Computed values

Q: What does r²SCAN+rVV10 give for the reaction [C2H3O2]* + HfCpCl3 → Cl* + [C2H3O2]Hf(C5H5)Cl2* (HfCpCl3 = trichloro(cyclopentadienyl)hafnium) at a full inhibitor layer of acetic acid (bound by AcOH → C2H3O2* + ½ H2; 7.6 per nm²) on bare Ru(0001) (1.57 nm² cell) (remark: not checked against measurements; a higher saddle may lie on the way)?
A: The transition-state energy (relative to the separated reactants) is 1.92 eV and the activation barrier (from the adsorbed state) is 2.37 eV.

Q: What does ωB97M-V//ωB97X-D3(BJ) give for the reaction PCl4(g) → PCl3(g) + Cl(g) (remark: not checked against measurements)?
A: The bond dissociation energy at 0 K is 0.91 eV.

Task: estimate the LAK on r²SCAN geometries result for an In atom (bonded to 5 O; 3.96 Å from the defect) at interstitial H (charge -1; as H on metal; nearest metals Ga at 1.5 Å, Ga at 3.2 Å and In at 4.0 Å) in amorphous InGaZnO4 of low density (4.75 g/cm³) (remark: such values missed their lab check, which had only other elements; a learned potential made the glass; usually not the lowest form at this charge).
Answer: quadrupole coupling C_Q of ¹¹⁵In -197 MHz

Q: What does ωB97M-V//ωB97X-D3(BJ) give for gaseous B(CH2Ph)Cl2 (name: (benzyl)dichloroborane)?
A: The C 2p share of the orbital emptied by vertical ionization is 92 % and the root-mean-square radius of the orbital emptied by vertical ionization is 2.0 Å.

Q: What does PBEsol give for antipolar orthorhombic (Pbca) ZrO2 with Y on 12.5% of the cation sites and compensating vacancies on 3.12% of the O sites, with the dopants filling adjacent cation planes in turn, normal to the polar phase's b axis (fully relaxed Zr28Y4O62 supercell) (remark: not checked against measurements; the polar phase is strongly distorted)?
A: The energy relative to the polar Pca21 phase is -1.2 meV per formula unit.

Q: What does r2SCAN give for H_i migration in Mo1 P1 (space group P-6m2, No. 187) (highest TS for [001] diffusion, H coordination: 2 P + 2 Mo)?
A: The vibrational energy ħω of H in the fixed host (lower of two modes across the path) is 98 meV and the vibrational energy ħω of H in the fixed host (higher of two modes across the path) is 155 meV.

Task: estimate the LC-ωPBE-D3(BJ)/SMD//B3LYP-D4 result for HF2⁻-induced rupture of the Ge–Ge bond in the model germanium cluster Ge(GeH3)(OH)2-GeH3 in water with NH4⁺ present (3 additional explicit water molecules, 1 M preassociated etchant, direct pathway without adduct formation) (remark: this method missed its lab check).
Answer: Gibbs energy of the reactant complex relative to the separated reactants (25 °C) 16.4 kJ/mol, Gibbs energy of the first transition state relative to the separated reactants (Ge-F forms and Ge-Ge breaks, 25 °C) 144.9 kJ/mol, Gibbs energy of the intermediate relative to the separated reactants (with the bond broken and a new group on the center, 25 °C) 133.5 kJ/mol, Gibbs energy of the second transition state relative to the separated reactants (H transfer, 25 °C) 129.2 kJ/mol and Gibbs energy of the product complex relative to the separated reactants (25 °C) 13.3 kJ/mol

Task: estimate the r²SCAN ΔSCF on r²SCAN+rVV10 geometries result for a surface Hf atom (bonded to 6 O, and to 2 F of the adsorbate; 1.3 Å below the adsorbate-free surface's top heavy atom) beside the adsorbed product of the step MoF6 → MoF5* + F* on bare, unpassivated (-111) surface of the monoclinic polymorph of HfO2 (surface coverage 0.76 nm⁻²) (remark: its lab check passed, but had no case like this; the product may have lower forms; less sure for a transition metal in a compound).
Answer: core-level Hf 4f7/2 binding-energy shift (relative to the substrate's own line) 0.28 eV, initial-state part of the Hf 4f7/2 shift (relative to the substrate's own line) 0.15 eV and final-state (screening) part of the Hf 4f7/2 shift (relative to the substrate's own line) 0.13 eV

Q: What does optB88-vdW//rev-vdW-DF2 give for the reaction Al(dmap)(CH3)* → Al(CH3)* + dmap* on Al/Ni-terminated NiAl(110) (dmap: 1-dimethylamino-2-propoxide) (remark: this method puts whole depositions too far uphill)?
A: The reaction energy (each species adsorbed separately) is 0.80 eV.

Task: estimate the rev-vdW-DF2 result for an adlayer of TaCp on N-terminated ε-TaN(10-11) (supercell area of 1.96 nm²).
Answer: work function (3.6 per nm²) 3.60 eV, mean Bader charge per adsorbate (3.6 per nm²) 0.64 e, work function (4.1 per nm²) 3.46 eV and mean Bader charge per adsorbate (4.1 per nm²) 0.49 e

Task: estimate the HSE06 (partly with r²SCAN force constants) + T-matrix and Boltzmann transport result for a B_i center in As1 Ga1 (charge state +1, free-carrier scattering neglected, defect concentration 1 × 10²⁰ cm⁻³) (remark: the same calculation in r2SCAN missed its lab check on dopants that give free carriers; the defect's scattering is probably a little low; from a small supercell, whose images affect the defect strongly).
Answer: mean phonon-defect scattering rate from the force-constant change alone (0.5 THz) 0.034 ns⁻¹, mean phonon-defect scattering rate from the force-constant change alone (1 THz) 0.90 ns⁻¹, mean phonon-defect scattering rate from the force-constant change alone (1.5 THz) 20 ns⁻¹, mean phonon-defect scattering rate from the force-constant change alone (2 THz) 83 ns⁻¹, mean phonon-defect scattering rate from the force-constant change alone (3 THz) 64 ns⁻¹ and mean phonon-defect scattering rate from the force-constant change alone (4 THz) 97 ns⁻¹

Q: What does HSE06 on r²SCAN geometries give for a Ga atom (bonded to 4 O at 1.81 to 1.90 Å) (the lower in coupling of 2 such) in amorphous InGaZnO_x (In/Ga/Zn molar ratio 2/2/1) (defect-free, melt-quenched sample 1) (remark: such values missed their lab check; a learned potential made the glass)?
A: The quadrupole coupling C_Q of ⁷¹Ga is -17.0 MHz.

Task: estimate the PBE0-D3(BJ)//ωB97X-D3(BJ) result for the gas-phase dissociative ionization e⁻ + GeCpMe3 → GeCpMe2⁺ + CH3 + 2 e⁻ (remark: not checked against measurements).
Answer: thermochemical threshold energy at 0 K 8.99 eV

Q: What does optB88-vdW//rev-vdW-DF2 give for the surface reaction MoCl4* + Si* → MoCl3* + SiCl* on the Si-terminated Mo3Si(110) surface (remark: the same calculation in rev-vdW-DF2 missed its lab check)?
A: The activation barrier from the separately adsorbed reactants is 0.57 eV.

Task: estimate the rev-vdW-DF2 result for H loss from cyclo[C(CCH3)CCCHCH]* to the surface, giving cyclo[C(CCH2)CCCHCH]* + H*, on Ni/Si-terminated NiSi(111) (remark: this method missed its lab check).
Answer: activation barrier from the adsorbed reactant 0.90 eV

Task: estimate the r²SCAN+rVV10 result for the reaction O-H* + Hf(NMe2)4 → O-Hf(NMe2)3* + HNMe2 (Hf(NMe2)4 = tetrakis(dimethylamido)hafnium) on disordered RuO2 layer on Ru(0001), with 3.8 OH per nm² (a model of ruthenium's native oxide) (1.57 nm² cell) (remark: one patch of a glass that a learned potential made).
Answer: Bader charge of the reacting O atom at the transition state -0.95 e, Bader charge of the reacting H atom at the transition state 0.39 e, Bader charge of the reacting Hf atom at the transition state 2.59 e and Bader charge of the reacting N atom at the transition state -1.12 e

Q: What does BEEF-vdW on rescaled rev-vdW-DF2 geometries give for outward hopping of atomic B at the Cu(111) facet (boron at 2.0 atoms per nm², moving from its lowest energy minimum at depths of 2.15 to 4.3 Å to its lowest at depths up to 2.15 Å) (remark: not checked against measurements)?
A: The overall barrier (without zero-point energy) is 0.91 eV.

Q: What does ωB97M-V/SMD//B3LYP-D4 give for hydrolytic cleavage of the silicon–oxygen bond of the SiO2 model compound SiF3-OSiF3 by H2O in an aqueous medium (in neat water with 3 additional explicit waters, associative route) (remark: this method missed its lab check)?
A: The electronic energy of the product complex relative to the separated reactants is -60.0 kJ/mol.

Task: estimate the LAK on r²SCAN geometries result for an In atom (bonded to 6 O at 2.13 to 2.26 Å) in amorphous InGaZnO_x (In/Ga/Zn molar ratio 3/2/1) (defect-free, melt-quenched sample 2) (remark: such values missed their lab check, which had only other elements; a learned potential made the glass).
Answer: quadrupole coupling C_Q of ¹¹⁵In -64 MHz

Task: estimate the PBEsol result for rutile TiO2 with 2 Al for Ti and 1 O vacancy in 16 formula units (lowest arrangement found, (110) film strained 50% of the way to the lattice of RuO2, space group Cm) (remark: not checked against measurements; the rutile cell can't hold a distortion that may lower it; for one orientation of the dopants).
Answer: lowest zone-center optical phonon (47-atom cell, no LO-TO splitting) 80 cm-1 and highest zone-center optical phonon (47-atom cell, no LO-TO splitting) 876 cm-1

Task: estimate the r²SCAN+rVV10 result for a free-standing (001) film of 12 cation layers cut from tetragonal (P42/nmc) ZrO2 (indexed on a 3.6 × 3.6 × 5.2 Å cell, bare) (remark: the same calculation in HSE06 missed its lab check; the k-mesh can miss a band edge).
Answer: ionisation energy (from the bulk band edge, mean of both faces) 8.17 eV

Q: What does PBE0-D3(BJ)//ωB97X-D3(BJ) give for the gas-phase ion-pair formation e⁻ + Rh(thd)(CO) → Rh(CO)⁺ + thd⁻ + e⁻ (thd: 2,2,6,6-tetramethyl-3,5-heptanedionato) (remark: not checked against measurements)?
A: The thermochemical threshold energy at 0 K is 8.53 eV.

Q: What does r²SCAN + T-matrix and Boltzmann transport give for a Fe_Ge center in zinc-blende GeSi (ordered configuration, -1 charge state, spin moment 1 μ_B, carrier scattering excluded, defect density 1e20 cm⁻³) (remark: this method missed its lab check on dopants that give free carriers; leaves out scattering by the defect's spin or reorientation; rough, as its electronic state depends on the k-points; the real, disordered material conducts heat much less well)?
A: The mean phonon-defect scattering rate from the mass change alone (0.5 THz) is 0.00052 ns⁻¹, the mean phonon-defect scattering rate from the mass change alone (1 THz) is 0.0087 ns⁻¹, the mean phonon-defect scattering rate from the mass change alone (1.5 THz) is 0.049 ns⁻¹, the mean phonon-defect scattering rate from the mass change alone (2 THz) is 0.20 ns⁻¹, the mean phonon-defect scattering rate from the mass change alone (3 THz) is 2.6 ns⁻¹ and the mean phonon-defect scattering rate from the mass change alone (4 THz) is 6.7 ns⁻¹.

Task: estimate the transition-state theory on HSE06-D3(BJ)//r²SCAN+rVV10 result for the reaction N-H* + HfCp(NMe2)3 → N-Hf(C5H5)(NMe2)2* + HNMe2 (HfCp(NMe2)3 = (cyclopentadienyl)tris(dimethylamido)hafnium) at a full inhibitor layer of trichloro(propyl)silane (bound by Si(nPr)Cl3 + H* → SiC3H7Cl2* + HCl; 2.6 per nm²) on amorphous Si3N4 with 4.3 NH2 and 4.3 NH per nm² (1.16 nm² cell, gas at 10 Pa) (remark: not checked against measurements; from a constrained structure, not a true saddle; its edge-sharing tetrahedra may be unusually reactive; one patch of a glass that a learned potential made; the slab has a lower form; with estimated vibrations).
Answer: Arrhenius activation energy of the reaction from the adsorbed state (250 °C) 3.44 eV, log10 of the rate constant of the reaction from the adsorbed state in s⁻¹ (250 °C) -22.2 and log10 of the reaction probability per collision (250 °C) -34.4

Task: estimate the RPBE//rev-vdW-DF2 result for the reaction Ti(N(CH3)2)3(Cp)* → Ti(CH3NCH2)(N(CH3)2)2(Cp)* + H* on Si-terminated C54-TiSi2(111) (remark: the barrier may be too low, as DFT didn't follow the whole path).
Answer: energy of the transition state relative to the gas-phase reactant 1.78 eV

Task: estimate the r²SCAN+rVV10 result for one NH3 molecule in normal-density amorphous SiO2 generated by bond switching (guest at the saddle point in one glass model's migration bottleneck, inside a ring with 9 Si and 9 O members, centred 2.46 Å from the nearest atom before gas insertion, tightest contact H to O 2.33 Å) (remark: the glass is a bond-switching model).
Answer: Bader charge of the molecule 0.02 e, longest bond length in the molecule 1.019 Å, largest displacement of an atom of the glass 0.31 Å and strain energy of the glass 0.23 eV

Q: What does ωB97M-V//ωB97X-D3(BJ) give for the F⁻ + ClF4 dissociation channel of isolated ClF5⁻ (remark: not checked against measurements)?
A: The dissociation energy at 0 K is 2.45 eV.

Q: What does r2SCAN give for Cr on Ge's site in diamond-cubic Ge (space group Fd-3m)?
A: The distance from the Cr atom to its nearest neighbour, Ge (charge 0) is 2.44 Å, the displacement of the Cr atom from the lattice site (charge 0) is 0.14 Å, the distance from the Cr atom to its nearest neighbour, Ge (charge -1) is 2.42 Å and the displacement of the Cr atom from the lattice site (charge -1) is 0.02 Å.

Q: What does unimolecular rate theory on PBE0-D3(BJ) give for gaseous Mo(CO)6 (10 Pa diluted in 100 Pa N2) (remark: the same calculation in ωB97M-V missed its lab check on main-group rates)?
A: The log10 of an upper bound on the total one-step unimolecular decomposition rate in s⁻¹ (100 °C) is -5.1, the log10 of an upper bound on the total one-step unimolecular decomposition rate in s⁻¹ (200 °C) is 0.0, the log10 of an upper bound on the total one-step unimolecular decomposition rate in s⁻¹ (300 °C) is 3.2, the log10 of an upper bound on the total one-step unimolecular decomposition rate in s⁻¹ (400 °C) is 5.1 and the temperature at which an upper bound on the total one-step unimolecular decomposition rate reaches 0.01 s⁻¹ is 155 °C.

Task: estimate the transition-state theory on optB88-vdW//r²SCAN+rVV10 result for the reaction Hf(NMe2)4 → C8H23HfN4* + H* (by C-H scission; Hf(NMe2)4 = tetrakis(dimethylamido)hafnium) at a full inhibitor layer of ethanethiol (bound by EtSH → C2H5S* + ½ H2; 6.1 per nm²), less one molecule per cell, on pristine W(110) (1.48 nm² slab cell, gas phase at 10 Pa) (remark: not checked against measurements; assumes that the H is carried off; the inhibitors move aside, over an unknown barrier; with estimated vibrations).
Answer: log10 of the net rate per site in s⁻¹, ignoring competing reactions (150 °C) -9.0, log10 of the net rate per site in s⁻¹, ignoring competing reactions (250 °C) -8.6 and log10 of the net rate per site in s⁻¹, ignoring competing reactions (350 °C) -8.3

Task: estimate the HSE06+rVV10 on r²SCAN+rVV10 geometries result for one Ni atom on free-standing pristine monolayer 1T-HfS2 (where it lands, in a periodic sheet of 48 atoms).
Answer: highest filled level relative to the vacuum (on the atom's side) -6.56 eV and lowest empty level relative to the vacuum (on the atom's side) -4.86 eV

Q: What does HSE06 give for the v_N–F_O complex in sinoite (Si2N2O) (charge +1, spin 1/2, about C1 symmetry, nucleus: N with 3 Si at 1.70 to 1.71 Å, 1.7 Å from the atom with the most spin) (remark: this charge is never the stable one)?
A: The net p spin on the atom (in its PAW sphere) is 0.025 electrons.